Computed values

Formula, Symmetry, Method, Bulk modulus [GPa]
Li3HgN, #221, DFT (r2SCAN), 48